Calculated properties

## beryllium telluride (BeTe) (P4$_{2}$/mnm, tetragonal)
HSE06 results
calculated smallest direct band-gap energy E$_{g}$,dir: 2.97 eV
expt.: BeTe (F-43m): smallest direct gap = 4.1 eV (298 K)

## ZnI$_{2}$Cl (C2, monoclinic)
r2SCANh results
net spin moment: 0.00 Bohr magnetons per atom

## Ag$_{3}$TaTe$_{4}$ (P$\bar{4}$3m, cubic)
r2SCAN+rVV10 results
volume per atom: 32.1 A^3/atom

## ordered K$_{0.5}$Na$_{0.5}$GaSb$_{4}$ (Pmn2$_{1}$, orthorhombic), (011) facet
r2SCAN+rVV10 results
remark: perhaps lowered by a distortion
surface formation energy: 0.56 J/m2

## cobalt dioxide (CoO$_{2}$) (Pnnm, orthorhombic)
r²SCAN results
E$_{form}$: -1.12 eV atom⁻¹

## Na$_{6}$Li$_{16}$CaP$_{8}$ (Fm$\bar{3}$m, cubic)
r2SCAN+rVV10 results
bulk elastic modulus: 43 GPa

## AgTe$_{2}$ (P$\bar{3}$m1, trigonal)
r²SCAN results
root mean square Fermi velocity: 10.08 10⁵ m/s
plasma frequency for light polarized along a: 6.40 eV
unscreened plasma frequency along b: 6.40 eV
Drude plasma frequency for E ∥ c: 7.71 eV

## Hf$_{3}$O (R$\bar{3}$c, rhombohedral), (0001) facet
r²SCAN results
work function φ: 4.29 eV